Calculated properties

monoclinic Ag2CuFeF7 (silver copper iron fluoride) [C2/c, no. 15] was studied in r2SCAN+U and HSE06, where its band center of the strongest IR absorption equals 480 cm^-1, its IR intensity of the most intense mode equals 594 km/mol, its total integrated IR intensity equals 2909 km/mol and its max. polar LO freq. equals 582 cm^-1.